intermetallic TaPt2 in Pnma; r2SCAN+D3(BJ); E_form -0.8 eV/atom
TiIrSi (titanium iridium silicide) in P-6m2; vdW-DF-cx; volume 14 Å³ per atom
ScGa3Al3N7 (scandium gallium aluminum nitride) in Cm, germanium substituting for aluminum (GeAl) (site 2 of 3), 1 in every 9 substituted; r²SCAN; energy of substitution 4.4 eV
CaPtPdIn in F-43m; rev-vdW-DF2; density of states N(E) averaged over approximately E_F ± 0.2 eV 0.479 states/eV per atom; ⟨v_F⟩ 7.176 10⁵ m/s
LaTaN2O in Pmc21, carbon substituting for nitrogen (CN) (6-fold site), 1 in every 16 substituted; HSE12s; calculated widest gap in the density of states around E_F 1.303 eV; calculated HOMO-LUMO gap 1.303 eV; net μ_spin per cell 1 μB; highest spin moment of any atom 0.406 μB [observed: undoped LaTaN2O (perovskite): optical gap = 2.0 eV (powder, from absorption onset wavelength, diffuse reflectance)]
Ca2AuO2Cl in R-3m; HSE06; calculated electronic band gap 4.0 eV
intermetallic TiW2Mn in F-43m, (110) facet, 6.5 Å slab; optB86b-vdW; calculated electronic band gap 0.0 eV
Y4C5 (yttrium carbide) in Pbam; r2SCAN+rVV10 (remark: doubtful: the cell's symmetry or starting geometry may have kept it from a lower structure); density of states N(E) averaged over approximately E_F ± 0.4 eV 0.345 states/eV per atom
intermetallic ZrTa2Ir9 in P4/mmm, neutral iridium-site vacancy (VIr) (site 4 of 4), 24-atom cell, μ_i = μ_i(pure element); BEEF-vdW; ΔE_f 3.0 eV
Ti6PdIn in Pm-3, Co substituting for Pd, 1 in 4; rVV10; energy of substitution 0.9 eV
V2CdBr6 (vanadium cadmium bromide), neutral bromine-site vacancy (v(Br)) (next to 1 Cd and 2 V) in a sheet, 27 atoms per supercell; HISS (remark: not the ground state); calculated widest gap in the density of states around E_F 3.256 eV; calculated HOMO-LUMO gap 0.619 eV; net μ_spin per cell 17 μB; highest spin moment of any atom 2.737 μB
intermetallic Re2WNi12 in I4/m; optB86b-vdW; density of states N(E) averaged over approximately E_F ± 0.4 eV 0.935 states/eV per atom
MgYCu in Pbcm, Au substituting for Mg, 1 in 8; AM05; density of states N(E) averaged over approximately E_F ± 0.4 eV 0.702 states/eV per atom
Hg3ZnTe4 in R3m, (11-20) surface, 4.5 Å film; PBEsol+D3; ionization energy 5.2 eV
K3H2F in Immm, oxygen substituting for fluorine (OF), 1 in every 5 substituted; HSE06; energy of substitution 4.2 eV
V3CrSe8 (vanadium chromium selenide) in R-3m, atomically thin sheet, 1 ML; SCAN+rVV10; density of states N(E) averaged over approximately E_F ± 0.2 eV 0.496 states/eV per atom; spin polarisation near the Fermi level 81.28 %; highest spin moment of any atom 2.909 μB
BaSrS2O8 in P-3m1, lanthanum substituting for strontium (LaSr), 25% La-doped; optB86b-vdW; net μ_spin per cell 0.989 μB; highest spin moment of any atom 0.294 μB
HfTi5Ni4Zn2 in I4/mmm; GGA-PBEsol (remark: doubtful: the cell and its end members may not have kept one structure); Ti3Ni2Zn–Hf3Ni2Zn mixing energy (P4/mmm endmembers as reference) -7.624 meV atom⁻¹
intermetallic Co3PdNi2 in P3m1; r²SCAN; net magnetization 1.2 μ_B/atom
Sn2SSe3 in P2/m, atomically thin sheet, 1 ML; r2SCAN+D3(BJ); E_form -0.4 eV/atom
TaMoAs2 (tantalum molybdenum arsenide) in P-3m1, titanium substituting for molybdenum (TiMo), 1 in every 9 substituted; r²SCAN; energy of substitution -1.9 eV
MgPb3SnS5 (magnesium lead tin sulfide) in R3m; PET-MAD-S 1.6 (machine-learned potential); elastic constant C44 42.02 GPa; ν (Hill average) 0.292; polycrystalline longitudinal elastic wave velocity v_l 3.939 km s⁻¹; aggregate shear-wave velocity V_S 2.134 km s⁻¹; Debye characteristic temperature from elastic data 244.1 K
SnPt3S8 (tin platinum sulfide) in P-3m1; PET-MAD-S 1.6+D3(BJ) (machine-learned potential); G_VRH 32.28 GPa; Hill Young's modulus E_H 79.39 GPa; elastic constant C11 166.4 GPa; elastic constant C12 45.50 GPa; elastic constant C13 22.62 GPa; elastic constant C33 39.12 GPa
Mg2Ge2PSb2As in C2; HSE06; volume 27 Å³ per atom